Computed values

With r2SCAN+SOC, we obtain for a neutral Si vacancy (site 3 of 3) in TiRu6Si5 (C2/m) (36-atom cell) an electronic density of states near the Fermi level (within about 0.4 eV) of 0.211 states/eV per atom. Calculations on a neutral Mn vacancy in Mn6N (C2/m) (28-atom cell) with GGA-PBEsol (remark: doubtful) yield an electronic density of states near the Fermi level (within about 0.4 eV) of 1.139 states/eV per atom, a spin polarization P close to the Fermi level of -0.21 %, a net spin magnetization integrated over the cell of 0.652 Bohr magnetons and a maximum local spin moment of 1.444 Bohr magnetons. Calculations on Hf3TiC4 (Pmmm) with LAK yield an electronic density of states near the Fermi level (within about 0.4 eV) of 0.118 states/eV per atom. Calculations on Sc5As4Se (I4/m, #87) with HISS yield an electronic density of states near the Fermi level (within about 0.4 eV) of 0.191 states/eV per atom. Calculations on Mg at the Zn position (Mg(Zn)) in ZnNiAs (F-43m, #216) (1 in 8) with r2SCAN+rVV10 yield an electronic density of states near the Fermi level (within about 0.4 eV) of 0.425 states/eV per atom. With HSE06, we obtain for a neutral Sb vacancy (V(Sb)) in Sr4Sb3 (I-43d, #220) (28-atom cell) an electronic density of states near the Fermi level (within about 0.4 eV) of 0.377 states/eV per atom. Calculations on Ga at the Au position (Ga(Au)) (site 3 of 3) in AgAu5 (P-6m2, #187) (5% Ga) with HSE06 (remark: doubtful: the k-mesh, or the interpolation on it, may be too coarse) yield an electronic density of states near the Fermi level (within about 0.4 eV) of 0.278 states/eV per atom. Calculations on ordered Sn0.125Si0.875 (P2_1/m, #11) with GFN1-xTB (tight binding) yield an electronic density of states near the Fermi level (within about 0.4 eV) of 0.154 states/eV per atom. Calculations on Lu substituting for Y in YRhPtSi2 (Cmme) (1 in 6) with HSE06 yield an electronic density of states near the Fermi level (within about 0.4 eV) of 0.257 states/eV per atom. With HSEsol, we obtain for Fe at the Ni position (Fe(Ni)) in Ni2LaMgSi2 (C2/m, #12) (1 in 8) an electronic density of states near the Fermi level (within about 0.4 eV) of 0.425 states/eV per atom, a spin polarization P close to the Fermi level of 8.24 %, a net spin magnetization integrated over the cell of 2.325 Bohr magnetons and a maximum local spin moment of 2.704 Bohr magnetons. With MS1, we obtain for neutral antisite Pt on the Ge sublattice (Pt(Ge)) (4-fold site) in PtCu4Ca2Ge3 (P-4m2, #115) (30-atom cell) an electronic density of states near the Fermi level (within about 0.4 eV) of 0.399 states/eV per atom. With r2SCAN+rVV10, we obtain for Co3NbTi2 (Imma, #74) an electronic density of states near the Fermi level (within about 0.4 eV) of 0.722 states/eV per atom. With GGA-PBEsol, we obtain for MnGa3 (P42/mnm) an electronic density of states near the Fermi level (within about 0.4 eV) of 0.378 states/eV per atom, a spin polarization P close to the Fermi level of 20.96 % and a maximum local spin moment of 0.951 Bohr magnetons. Calculations on a neutral Co vacancy (V(Co)) in Al3Ni3PtCo (P4mm, #99) (32-atom cell) with optB88-vdW yield an electronic density of states near the Fermi level (within about 0.4 eV) of 0.705 states/eV per atom. With HSEsol, we obtain for S at the O position (S(O)) in Zr2Hf2C3O (R-3m, #166) (1 in 4) an electronic density of states near the Fermi level (within about 0.4 eV) of 0.257 states/eV per atom. With TASK, we obtain for a neutral In vacancy (V(In)) (next to 3 S and 3 Te) in In2GeSTe2 (P3m1, #156) (24-atom cell) an electronic density of states near the Fermi level (within about 0.4 eV) of 0.184 states/eV per atom. With r2SCAN+SOC, we obtain for Cd at the In position (Cd(In)) in InZn2La (Pmma, #51) (1 in 8) an electronic density of states near the Fermi level (within about 0.4 eV) of 0.409 states/eV per atom. Calculations on Ga2InCdAu7 (C2, #5) with BEEF-vdW (remark: doubtful: it relaxed to a cell whose proportions differ from the given one's by over 8%) yield an electronic density of states near the Fermi level (within about 0.4 eV) of 0.331 states/eV per atom. With GGA-PBEsol, we obtain for NiMoB2 (P2_1/m, #11) an electronic density of states near the Fermi level (within about 0.4 eV) of 0.306 states/eV per atom. With GGA-PBEsol, we obtain for a neutral Ir vacancy (V(Ir)) in IrB (iridium monoboride) (P6_3/mmc, #194) (32-atom cell) an electronic density of states near the Fermi level (within about 0.4 eV) of 0.204 states/eV per atom. With GGA-PBEsol, we obtain for Al substituting for Sn in Au7AgIn2Sn2 (C2/m) (1 in 4) (remark: doubtful) an electronic density of states near the Fermi level (within about 0.4 eV) of 0.365 states/eV per atom. With HSE06, we obtain for In at the Ag position (In(Ag)) in Al2Cu8AgPt (P1, #1) (1 in 4) an electronic density of states near the Fermi level (within about 0.4 eV) of 0.240 states/eV per atom. Calculations on neutral antisite Ir on the Mg sublattice (Ir(Mg)) (next to 1 Cu, 2 Ir, 5 La and 4 Mg) in CuIrLa2Mg4 (Amm2, #38) (24-atom cell) with r2SCAN+D3(BJ) yield an electronic density of states near the Fermi level (within about 0.4 eV) of 0.569 states/eV per atom. Calculations on As substituting for In in phi-AgIn2 (I4/mcm) (1 in 16) with HSE06 yield an electronic density of states near the Fermi level (within about 0.4 eV) of 0.322 states/eV per atom.